Calculations on the (111) surface of BaSF (space group C2/m) with DFT-r2SCAN yield a semilocal IP of 4.49 eV and an electron affinity at the semilocal level of 1.73 eV.
Calculations on the (112) surface of Zn2SeS (space group P-4m2) with DFT-r2SCAN yield a semilocal IP of 6.08 eV and an electron affinity at the semilocal level of 3.91 eV.
With DFT-r2SCAN, we obtain for the (110) surface plane of Mn5 O13 Sr5 (space group P4/m) a semilocal IP of 3.44 eV and an electron affinity at the semilocal level of 2.70 eV.